First-principles data

| Crystal | Symmetry | Functional | Optical dielectric constant (real part, 633 nm) | Imaginary part of the dielectric constant at a wavelength of 633 nm |
|---|---|---|---|---|
| Ca<sub>2</sub>YHfP<sub>4</sub> | P2/m | r2SCAN meta-GGA | 4.0 | 9.3 |
| La<sub>3</sub>CuAg<sub>2</sub>In<sub>3</sub> | P-62m | r2SCAN meta-GGA | -3.9 | 22 |
| Zr<sub>2</sub>NbSn | P4/mmm | r2SCAN meta-GGA | 6.5 | 22 |
| TaNi<sub>9</sub>Si<sub>2</sub> | P4/mmm | r2SCAN meta-GGA | -5.5 | 30 |
| La2ZnGa | P4/mmm | r2SCAN meta-GGA | -4.7 | 23 |
| Hf<sub>2</sub>ZrGa | P4/mmm | r2SCAN meta-GGA | -4.4 | 28 |
| Sn<sub>4</sub>BiSbTe<sub>2</sub> | P2/m | r²SCAN+rVV10 | -20 | 34 |
| Ba<sub>2</sub>RhIrSn<sub>4</sub> | Amm2 | r2SCAN meta-GGA | 1.1 | 9.6 |
| MnO6TeTl | P312, no. 149 | r2SCAN meta-GGA | 5.3 | 4.5 |
| CoNiPt<sub>2</sub> | Pmmm | r2SCAN meta-GGA | -11 | 28 |
| Mg<sub>3</sub>Zn<sub>2</sub>Ga<sub>4</sub> | C2/m | r2SCAN meta-GGA | -6.3 | 47 |
| TaNbIr6 | P4/mmm | r2SCAN meta-GGA | 26 | 36 |
| HfZr<sub>2</sub>Pd | P4/mmm | r2SCAN meta-GGA | -9.9 | 26 |
| Y<sub>4</sub>Ni<sub>4</sub>Al | C2/m | r2SCAN meta-GGA | -3.6 | 19 |
| Cs<sub>2</sub>CaInSb<sub>2</sub> | Ibam | r²SCAN+rVV10 | 9.7 | 7.1 |
| CsHgPo | Immm | r²SCAN+rVV10 | 6.7 | 6.5 |